First-principles data

| crystal | symmetry | case | functional | remark | result |
|---|---|---|---|---|---|
| Pt | Fm-3m | free-standing 0.68 nm thick (111) film, 3 atomic layers, with 7.5 Cl atoms/nm² adsorbed in an ordered layer on the top face, 300 K, current along [1-21] | RPBE on rescaled PBEsol geometries | not checked against measurements; the adsorbed atoms are so close that they probably repel and overlap | ballistic conductance per width 13.9 G₀/nm; ballistic conductance per cross-sectional area 1.56 ×10¹⁵ S/m²; ratio to the bulk's ballistic conductance per area 0.765; ratio to the bulk's conductivity (at the same constant relaxation time) 0.621; ratio to the clean film's ballistic conductance (along the same crystal direction) 0.910 |
| cubic Nb-Al compound Nb$_{3}$Al | Pm-3n | free-standing (111) nanofilm (thickness 1.09 nm), 15 atomic layers, both faces Al-terminated, 300 K, current along [1-21] | PBEsol on rescaled r2SCAN geometries | not checked against measurements | ballistic conductance per width (Fermi level shifted by -0.2 eV) 3.95 G₀/nm; ballistic conductance per width (Fermi level shifted by -0.1 eV) 3.69 G₀/nm; ballistic conductance per width (Fermi level shifted by +0.1 eV) 2.64 G₀/nm; ballistic conductance per width (Fermi level shifted by +0.2 eV) 2.56 G₀/nm |
| hexagonal Ti | P6$_{3}$/mmc | free-standing (10-11) nanofilm (thickness 0.67 nm), 6 atomic layers, both faces Ti-terminated and cut 0.37 Å above the next layer, 300 K, current along [1-210] | PBEsol on rescaled r2SCAN geometries | not checked against measurements; functionals differ widely on its moments | ballistic conductance per width 4.69 G₀/nm; ballistic conductance per cross-sectional area 0.549 ×10¹⁵ S/m²; ratio to the bulk's ballistic conductance per area 0.842; ratio to the bulk's conductivity (at the same constant relaxation time) 0.364; share of the ballistic conductance in the better-conducting spin channel 50 % |
| trigonal Ta$_{2}$N (tantalum nitride) | P-3m1 | free-standing (01-11) nanofilm (thickness 1.17 nm), 15 atomic layers, both faces Ta-terminated and cut 0.18 Å above the next N layer, 300 K, current along [2-1-10] | PBEsol + non-self-consistent spin-orbit coupling on rescaled r2SCAN geometries | not checked against measurements | ballistic conductance per width (Fermi level shifted by -0.2 eV) 7.09 G₀/nm; ballistic conductance per width (Fermi level shifted by -0.1 eV) 7.12 G₀/nm; ballistic conductance per width (Fermi level shifted by +0.1 eV) 8.52 G₀/nm; ballistic conductance per width (Fermi level shifted by +0.2 eV) 9.44 G₀/nm |
| orthorhombic NiSi (nickel silicide) | Pnma | free-standing (100) nanofilm (thickness 1.28 nm), 20 atomic layers, both faces Si-terminated and cut 0.87 Å above the next Ni layer, with 5.4 F atoms/nm² adsorbed in an ordered layer on the top face, 300 K, current along [010] | r²SCAN | not checked against measurements | ballistic conductance per width 8.92 G₀/nm; ballistic conductance per cross-sectional area 0.540 ×10¹⁵ S/m²; ratio to the bulk's ballistic conductance per area 0.954; ratio to the bulk's conductivity (at the same constant relaxation time) 0.573; ratio to the clean film's ballistic conductance (along the same crystal direction) 1.05 |
| tetragonal Ru-Al compound Ru$_{2}$Al$_{3}$ | I4/mmm | free-standing (101) nanofilm (thickness 0.36 nm), 6 atomic layers, both faces Al-terminated and cut 0.58 Å above the next Al layer, 300 K, current along [010] | PBEsol + non-self-consistent spin-orbit coupling on rescaled r2SCAN geometries | not checked against measurements; partly reconstructed from the ideal cut | ballistic conductance per width 2.98 G₀/nm; ballistic conductance per cross-sectional area 0.641 ×10¹⁵ S/m²; ratio to the bulk's ballistic conductance per area 1.30; ratio to the bulk's conductivity (at the same constant relaxation time) 0.871 |
| cubic Ni | Fm-3m | free-standing (111) nanofilm (thickness 1.8 nm), 9 atomic layers, 300 K, current along [1-21] | r2SCAN on rescaled PBEsol geometries | not checked against measurements | ballistic conductance per width (Fermi level shifted by -0.2 eV) 31.5 G₀/nm; ballistic conductance per width (Fermi level shifted by -0.1 eV) 32.2 G₀/nm; ballistic conductance per width (Fermi level shifted by +0.1 eV) 34.2 G₀/nm; ballistic conductance per width (Fermi level shifted by +0.2 eV) 34.0 G₀/nm |
| hexagonal MoP (molybdenum phosphide) | P-6m2 | free-standing (11-20) nanofilm (thickness 1.13 nm), 7 atomic layers, with 5.6 H atoms/nm² adsorbed in an ordered layer on the top face, 300 K, current along [1-100] | r²SCAN | not checked against measurements; magnetic here, unlike the bulk, perhaps spuriously; functionals differ widely on its moments | ballistic conductance per width (Fermi level shifted by -0.2 eV) 4.59 G₀/nm; ballistic conductance per width (Fermi level shifted by -0.1 eV) 4.24 G₀/nm; ballistic conductance per width (Fermi level shifted by +0.1 eV) 3.59 G₀/nm; ballistic conductance per width (Fermi level shifted by +0.2 eV) 3.41 G₀/nm |
| hexagonal WC (tungsten carbide) | P-6m2 | free-standing (10-10) nanofilm (thickness 3.03 nm), 24 atomic layers, unlike faces with the top one C-terminated, 300 K, current along [1-210] | PBEsol + non-self-consistent spin-orbit coupling on rescaled r2SCAN geometries | not checked against measurements; functionals differ widely on its moments | ballistic conductance per width 17.1 G₀/nm; ballistic conductance per cross-sectional area 0.440 ×10¹⁵ S/m²; ratio to the bulk's ballistic conductance per area 1.47; ratio to the bulk's conductivity (at the same constant relaxation time) 1.50 |
| hexagonal TaN (tantalum nitride) | P-6m2 | free-standing (0001) nanofilm (thickness 0.72 nm), 5 atomic layers, both faces Ta-terminated, with 6.7 F atoms/nm² adsorbed in an ordered layer on the top face, 300 K, current along [1-100] | RPBE on rescaled r2SCAN geometries | not checked against measurements; functionals differ widely on its moments | ballistic conductance per width 4.67 G₀/nm; ballistic conductance per cross-sectional area 0.497 ×10¹⁵ S/m²; ratio to the bulk's ballistic conductance per area 12.0; ratio to the bulk's conductivity (at the same constant relaxation time) 10.5; ratio to the clean film's ballistic conductance (along the same crystal direction) 0.573 |
| hexagonal Os | P6$_{3}$/mmc | free-standing (11-20) nanofilm (thickness 3.01 nm), 22 atomic layers, 300 K, current along [1-100] | PBEsol + non-self-consistent spin-orbit coupling on rescaled r2SCAN geometries | not checked against measurements; functionals differ widely on its moments | ballistic conductance per width 20.8 G₀/nm; ballistic conductance per cross-sectional area 0.535 ×10¹⁵ S/m²; ratio to the bulk's ballistic conductance per area 0.490; ratio to the bulk's conductivity (at the same constant relaxation time) 0.180 |
| trigonal Pd-Al compound Pd$_{2}$Al$_{3}$ | P-3m1 | free-standing (11-20) nanofilm (thickness 1.05 nm), 5 atomic layers, 300 K, current along [0001] | PBEsol + non-self-consistent spin-orbit coupling on rescaled r2SCAN geometries | not checked against measurements | ballistic conductance per width (Fermi level shifted by -0.2 eV) 8.02 G₀/nm; ballistic conductance per width (Fermi level shifted by -0.1 eV) 7.29 G₀/nm; ballistic conductance per width (Fermi level shifted by +0.1 eV) 5.94 G₀/nm; ballistic conductance per width (Fermi level shifted by +0.2 eV) 6.05 G₀/nm |
| hexagonal Pd$_{2}$Si (palladium silicide) | P-62m | free-standing (0001) nanofilm (thickness 0.55 nm), 3 atomic layers, both faces Pd/Si-terminated and cut 1.75 Å above the next Pd/Si layer, 300 K, current along [11-20] | PBEsol on rescaled r2SCAN geometries | not checked against measurements | ballistic conductance per width 5.94 G₀/nm; ballistic conductance per cross-sectional area 0.850 ×10¹⁵ S/m²; ratio to the bulk's ballistic conductance per area 2.41; ratio to the bulk's conductivity (at the same constant relaxation time) 1.61 |
| Pt2Si | I4/mmm | free-standing 0.7 nm thick (001) film, 5 atomic layers, both faces Si-terminated, 300 K, current along [110] | r²SCAN | not checked against measurements | ballistic conductance per width 6.08 G₀/nm; ballistic conductance per cross-sectional area 0.677 ×10¹⁵ S/m²; ratio to the bulk's ballistic conductance per area 1.26; ratio to the bulk's conductivity (at the same constant relaxation time) 0.785 |
| trigonal Pt-Al compound Pt$_{2}$Al$_{3}$ | P-3m1 | free-standing (01-12) nanofilm (thickness 0.21 nm), 3 atomic layers, 300 K, current along [2-1-10] | PBEsol on rescaled r2SCAN geometries | not checked against measurements | ballistic conductance per width 3.64 G₀/nm; ballistic conductance per cross-sectional area 1.34 ×10¹⁵ S/m²; ratio to the bulk's ballistic conductance per area 2.76; ratio to the bulk's conductivity (at the same constant relaxation time) 3.33 |